DFT results

Formula, Symmetry, Functional, ΔHf [eV per atom]
Nd₃LaRb₄Se₈, R3̄m, r2SCAN+rVV10, -2.0
USc₂Li₂Se₆, C2/m, r²SCAN, -1.7
Sc2ZnGa, Fm-3m, r²SCAN, -0.6
Fr3RbF4, Cmmm, r²SCAN, -2.8
Al₅Ag₂Ca, Immm, r²SCAN, -0.2
YCoGa3, Pnma, r²SCAN, -0.5
zinc monoarsenide (ZnAs), Imm2, r²SCAN, -0.1
Pm₂Cl₃, C2/m, r2SCAN+rVV10, -2.2
rubidium hexafluoroplumbate (Rb₂PbF₆), P3̄m1, r²SCAN, -2.6
Fr4K2BiSb, P-6m2, r2SCAN+rVV10, -0.5
Cu2GaSe2S, Cc, r²SCAN, -0.5
Sc5Bi3, Pnma, r²SCAN, -0.7